First-principles data

Calculations on BNa3P2 (space group P21/c, no. 14) with DFT-r2SCAN yield a total magnetic moment per atom of 0.00 μB/atom.

Calculations on Ba4Mo5O15 (barium molybdenum oxide) (space group P4/m, no. 83) (wavelength: 555, thickness: 200) with DFT-PBEsol yield a lowest of the three principal plasma energies of 4.14 eV and a median-to-maximum ratio of the plasma frequencies along the three principal axes of 0.78.

With r2SCAN+rVV10, we obtain for Br2SSi2 (space group C2/m, no. 12) an atomic volume of 28.4 Å3/atom.

Calculations on LiMnAs (lithium manganese arsenide) (space group P4/nmm, no. 129) with DFT-r2SCAN yield a formation energy from the elements of -0.71 eV atom⁻¹.

Calculations on Na3TlF6 (sodium thallium fluoride) (space group R3, no. 146) with r2SCAN, of the electrons alone, at long wavelengths yield a birefringence magnitude of 0.009 and a refractive index of 1.450.

Calculations on Sc2HfSe4 (space group Cmmm) with r2SCAN+rVV10 yield an atomic volume of 22.1 Å3/atom.

With DFT-r2SCAN, we obtain for Os5Ir4C (space group P-6m2) a theoretical bandgap of 0.00 eV.

Calculations on BNa2O3Tl (space group P21/m, no. 11) with DFT-r2SCAN yield a D_calc of 5.41 g cm⁻³ and an atomisation energy per atom of 4.61 eV atom⁻¹.